{"formula": "amorphous Al2O3 with a surface fluorine density of 7.2 nm⁻²", "case": "surface Al atom (bonded to 4 O; 2.9 Å below the surface's top heavy atom; one of 2 alike)", "xc": "r2SCAN on r2SCAN+rVV10 geometries", "remark": "one small patch, and a learned potential made the glass; the surface is metastable, as it has a lower form", "ground-state Bader charge of Al [e]": 2.48, "Bader charge on core-ionised Al, counting the hole's positive charge [e]": 2.95, "initial-state ΔBE(Al 2p3/2) range across like atoms (max − min) [eV]": 0.19}
{"formula": "interstitial Al in amorphous Ta2O5", "case": "charge +3, mean over cells", "xc": "DFT (r2SCAN)", "remark": "a learned potential made the glass", "Al Bader charge, initial configuration of migration [e]": 2.60, "initial-state total magnetic moment for migration [μ_B]": 0, "NN distance of Al (initial state, IS, of the migration path) [Å]": 1.76, "glass strain energy at the initial minimum of the migration path [eV]": 5.23}
{"formula": "bare, unpassivated (110) RuAl", "case": "surface Al atom (bonded to 6 Ru and 3 Al, and to N of the adsorbate; 0.1 Å above the adsorbate-free surface's top heavy atom) beside intact adsorbed NH, coverage 1.00 per nm²", "xc": "r2SCAN on r2SCAN+rVV10 geometries", "ground-state Bader charge of Al [e]": 2.00, "Bader charge on core-ionised Al, counting the hole's positive charge [e]": 0.89}
{"formula": "clean (111) surface of copper", "case": "Al atom (bonded to 3 C, and to 3 Cu of the surface) of intact adsorbed AlMe3, coverage 1.14 per nm²", "xc": "r2SCAN on r2SCAN+rVV10 geometries", "ground-state Bader charge of Al [e]": 2.19, "Bader charge on core-ionised Al, counting the hole's positive charge [e]": 1.69, "adsorbate's uptake of Bader electrons in response to core ionisation (overstates the charge transfer)": 1.10}
{"formula": "bare, unpassivated (110) NiAl", "case": "surface Al atom (bonded to 6 Ni and 2 Al, and to N of the adsorbate; 0.2 Å above the adsorbate-free surface's top heavy atom) beside intact adsorbed N2H4, coverage 1.08 per nm²", "xc": "r2SCAN on r2SCAN+rVV10 geometries", "ground-state Bader charge of Al [e]": 1.76, "Bader charge on core-ionised Al, counting the hole's positive charge [e]": 0.34}
{"formula": "wurtzite aluminium nitride", "sg": "No. 186", "case": "H-C pair (H_i–C_N), charge 0, atom: Al with 3 N at 1.89 to 1.90 Å and 1 C at 1.94 Å, 1.9 Å from the defect", "xc": "DFT (r2SCAN)", "ground-state Bader charge of Al [e]": 2.39, "change in Al Bader charge relative to the perfect crystal [e]": -0.01}
{"formula": "one excess Al atom in hydrogenated a-SiN at 20 at.% H", "case": "charge +1, mean over cells' lowest sites", "xc": "DFT (r2SCAN)", "remark": "the glass is a bond-switching model; the guest binds to a flaw of the glass in some cells", "atoms-in-molecules (AIM) charge on Al [e]": 2.48, "net spin moment [μ_B]": 0}
{"formula": "lone aluminum atom on a free-standing one-layer h-BN membrane with a 21.8° pentagon/heptagon tilt grain boundary of the N-N bonded type", "case": "where it lands from below", "xc": "r2SCAN+rVV10", "atoms-in-molecules (AIM) charge on Al [e]": 0.48, "Hirshfeld spin moment of Al [μ_B]": 0.48, "net spin moment [μ_B]": 1, "shortest Al–N interatomic distance [Å]": 2.20, "shortest Al–B interatomic distance [Å]": 2.44}
{"formula": "Si(100)(2×1) with 0.5 ML NH2 and 0.5 ML H paired on each dimer, with NH2 confined to one side of the row", "case": "Al atom (bonded to 2 C and Cl, and to N of the surface) of intact adsorbed AlMe2Cl, coverage 0.85 per nm²", "xc": "r2SCAN on r2SCAN+rVV10 geometries", "ground-state Bader charge of Al [e]": 2.33, "Bader charge on core-ionised Al, counting the hole's positive charge [e]": 2.44, "adsorbate's uptake of Bader electrons in response to core ionisation (overstates the charge transfer)": 0.19}
{"formula": "one aluminum atom on free-standing graphene with a six-atom hole (one ring) whose 6 rim atoms are replaced by nitrogen", "case": "where it lands", "xc": "r2SCAN+rVV10", "atoms-in-molecules (AIM) charge on Al [e]": 1.61, "Hirshfeld spin moment of Al [μ_B]": 0.81, "net spin moment [μ_B]": 1, "shortest Al–N interatomic distance [Å]": 1.94}
{"formula": "a-SiO2 (4.1 OH/nm²)", "case": "Al atom (bonded to H and 2 C, and to O of the surface) of intact adsorbed AlHMe2, coverage 0.69 per nm²", "xc": "r2SCAN on r2SCAN+rVV10 geometries", "remark": "one small patch, and a learned potential made the glass; the surface is metastable, as it has a lower form; at best metastable, as a reacted form is lower", "ground-state Bader charge of Al [e]": 2.29, "Bader charge on core-ionised Al, counting the hole's positive charge [e]": 2.36, "adsorbate's uptake of Bader electrons in response to core ionisation (overstates the charge transfer)": 0.15}
{"formula": "Al/1T-ZrS2 monolayer with one upper-face S monovacancy (one Al atom, no substrate)", "case": "where it lands from above", "xc": "r2SCAN+rVV10", "atoms-in-molecules (AIM) charge on Al [e]": 0.81, "shortest Al–S interatomic distance [Å]": 2.37, "shortest Al–Zr interatomic distance [Å]": 3.04}
{"formula": "HfN (hafnium(III) nitride)", "sg": "No. 225", "case": "Al diffusing by the vacancy mechanism, on N's site, paired with a vacancy of N", "xc": "DFT (r2SCAN)", "QTAIM charge of Al in the ground-state configuration [e]": -0.61, "magnetic moment of the aluminum atom in the minimum-energy configuration [μ_B]": 0.0, "defect-induced volume change upon relaxation, lowest-energy state [Å³]": 14.0, "d_min(Al-Hf) in the lowest-energy configuration [Å]": 2.40}